DFT results

* ZrSCl6 (P-1): r2SCAN+rVV10 cell volume per atom 27.7 Å3/atom
* GaGeSe (R-3m): r2SCAN+rVV10 avg. intralayer electron eff. mass 0.13 m_0